First-principles data

heterobilayer of SnSSe over HfSe2, stacked AbC AcB, with atomic planes S, Sn, Se from the bottom up in the upper layer, site order bottom to top, uppercase = anion, coherently strained layers by optB86b-vdW (remark: not checked against measurements; rough, as the gap is nearly or fully closed) -> calculated band-gap energy 0.1 eV
a parallel bilayer of GaSe-type GaTe sliding from AbbA BccB to AbbA CaaC stacking, sites lettered from the bottom, anions in capitals by rev-vdW-DF2 (remark: the same calculation in r2SCAN+rVV10 missed its lab check; sensitive to the choice of valence shells) -> domain wall (DW) width (shear type, Frenkel-Kontorova estimate) 3.83 nm
baddeleyite-type HfO2, Ti_Hf–H_i pair, total spin moment of 0 μB in the +1 charge state and 1 μB in the 0 charge state, with a metastable structure in the +1 charge state by DD-r2SCAN (remark: the host also self-traps holes; such barriers missed their lab check, and real ones can be far lower) -> classical barrier to hole trapping by the defect in charge state 0, from configuration-coordinate curves 1.82 eV, ΔE_b for h⁺ capture (Marcus), initial charge state 0 1.47 eV
alpha-cristobalite SiO2 (101) surface carrying 4.9 × 10¹⁴ single silanols/cm², band of the rock of CH3 bonded to C (mixed with the C-C stretch of CH3 bonded to C; the 2nd highest in wavenumber of 3 such; 5 modes per cell) at the reacting site after the step O-H* + Mo(NtBu)2(NMe2)2 → O-Mo(NtBu)2(NMe2)* + HNMe2, 1.6 nm² surface cell by r2SCAN+rVV10 (remark: not checked against measurements; the product may have lower forms) -> infrared intensity I_⊥ (per cell, field perpendicular to the surface plane) 2.0 km/mol
Si3N4 (space group P63/m), cleavage through a sheet of interstitial H in the (10-10) plane, β-Si3N4-type structure, 9.06 H per nm² or 2 per primitive cell of the plane, neutral cell, cut between atomic planes 1.24 Å apart, with Si outermost on both sides, with H in the crystal before cleaving by r2SCAN meta-GGA -> Bader charge on H -0.01 e, d_min(H-H) 0.733 Å, dilation normal to the plane of the sheet 0.05 Å
HfSiO4 (space group I41/amd), P on Si's site next to P on Si's site, in its lowest form at each charge by DD-r2SCAN (remark: the pair may not be bound; not checked against measurements) -> trace of the relaxation volume tensor for q = +2, E_F at the VBM -3.0 Å^3, charge-state +2 relaxation volume, Fermi level pinned to the conduction band edge 4.8 Å^3, rate of change of the formation energy with equibiaxial tensile strain in (001), charge +2, Fermi level at the top of the valence band -9 meV/%, strain derivative of the defect formation energy for uniaxial stress along [100] (tensile strain positive), charge state +2, E_F at the VBM, minimum over defect orientations -5 meV/%, formation energy change per unit tensile strain under [100] uniaxial stress, highest value over orientations, q = +2, E_F at the valence band maximum -3 meV/%
the aqueous cleavage of the Si-Br bond of SiH(SiH3)2-Br (a cluster model of silicon after a halogen's etch) by F⁻, 3 further explicit waters, etchant at 1 mol/L, associative path by PBE0-D3(BJ)/SMD//B3LYP-D4 (remark: this method missed its lab check; no saddle was found, so a constrained structure stands in for it) -> relative free energy of TS2 at 25 °C (Si-Br cleavage, separated reactants taken as zero) -31.7 kJ mol⁻¹
CH3NCHC(CH2)OH adsorbed on the NiSi (010) facet terminated by nickel and silicon (b axis shortest, c axis longest) by RPBE//rev-vdW-DF2 (remark: the same calculation in rev-vdW-DF2 missed its lab check on binding energies) -> harmonic Gibbs free energy of adsorption at 10 Pa and 200 °C 0.25 eV, harmonic Gibbs free energy of adsorption at 10 Pa and 300 °C 0.55 eV, harmonic Gibbs free energy of adsorption at 10 Pa and 400 °C 0.86 eV
the reactant complex of the gas-phase ligand exchange ZnCl2 + SiH2I2 → ZnClI + SiH2ClI, singlet by ωB97X-D3(BJ) -> entropy relative to the separated reactants at 298 K and 1 bar -142.3 J/(mol K), Zn–I bond length (additional bond between the reactants) 2.95 Å, Zn-I Mayer bond order (extra bond between the reactants) 0.24, q_Hirshfeld (first reactant fragment) -0.27 e
theta-Al2O3, F_O–Mg_Al pair, charge +1, spin 1/2, on the O site with 3 Al at a mean 1.83 Å and the Al site with 6 O at a mean 1.93 Å, about C1 symmetry, nucleus: F with 2 Al at 1.78 to 2.09 Å and 1 Mg at 2.13 Å, part of the defect, 3.11 Å from the atom with the most spin by PBEsol on HSE06 geometries (remark: HSE06, which gave the structure, may spread the hole too far) -> net unpaired spin inside the atomic Voronoi polyhedron 0.000 electrons
(11-20) face of alpha-AlF3, reaction Al* + 3 F* + 2 Zn(C2H5)2(g) → Al vacancy + AlF(C2H5)2(g) + 2 ZnF(C2H5)(g) at a top Al atom (originally bonded to 5 F), 1.39 nm² supercell by r2SCAN+rVV10 (remark: this method missed its lab check on which materials etch) -> overall reaction energy, normalized per atom removed 5.65 eV
reaction MoO2(acac)2* → MoO2(acac)* + acac* on Mo(321) precovered with 5.4 CH3 per nm², 1.67 nm² cell, acac: acetylacetonate by rev-vdW-DF2 (remark: this method missed its lab check on clean surfaces' barriers; the barrier may be far too high, as the path may not begin at the reactant's lowest pose; the layer rearranges into a higher form than its reference, and a lower one may exist; the search may have missed a lower arrangement of the layer; DFT didn't follow the whole path) -> transition-state energy relative to the gas-phase reactant -3.42 eV